Calculated properties

N_O defect in a-In-Ga-Zn-O with a cation ratio of In:Ga:Zn = 4:1:1, site: O, original bonds: In 2.12/2.15/2.17/2.20 Å, Fermi level: CBM, reference states: ½N2 and ½O2 by DFT-r2SCAN (remark: a learned potential made the glass; not checked against measurements, and a related check on crystals missed; one site in one model) -> formation energy in charge state +1 5.18 eV, formation energy in charge state -1 4.44 eV
(Sc, Sb) co-doped rutile TiO2 with 2 Sc and 2 Sb on Ti sites in 8 formula units, lowest-energy configuration found, zero stress, space group C2/m, axes of the ideal rutile cell with a ≤ b by DFT-PBEsol (remark: the same calculation in PBEsol on the r2SCAN+rVV10 structure missed its lab check) -> optical relative permittivity parallel to a 5.61, b-axis optical permittivity 5.61, high-frequency relative permittivity parallel to the c axis 6.34
LuOsB2 (space group Pnma), r²SCAN geometry, b < a < c setting by r2SCAN + spin-orbit coupling + Boltzmann transport with a constant mean free path (remark: the same calculation in r2SCAN missed its lab check; a component's sign depends on the scattering that is assumed) -> ordinary RH (B ∥ a, B → 0, 295 K) -17.8 ×10⁻¹⁰ m³/C, weak-field ordinary Hall coefficient at 295 K with the magnetic field along the b axis 12.3 ×10⁻¹⁰ m³/C, ordinary Hall resistivity per unit field ρH/B at 295 K for weak B along c (negative for electron-like conduction) -1.33 ×10⁻¹⁰ m³/C, orientationally averaged weak-field ordinary Hall coefficient at 295 K -2.30 ×10⁻¹⁰ m³/C
H-terminated Si0.5Ge0.5(100)-(2×1) (one H per dimer atom), band of the antisymmetric Hf-N stretch of N bonded to two C and Hf (mixed with the rock of CH3 bonded to N; 2 modes per cell) at the reacting site after the step Si-H* + Hf(NMe2)4 → Si-Hf(NMe2)3* + HNMe2, 1.2 nm² surface cell by r2SCAN+rVV10 (remark: one random arrangement of the alloy; the product may have lower forms) -> harmonic vibrational frequency (intensity-weighted average) 546 cm^-1, harmonic wavenumber ν̃ of the deuterated analogue (D instead of H) 485 cm^-1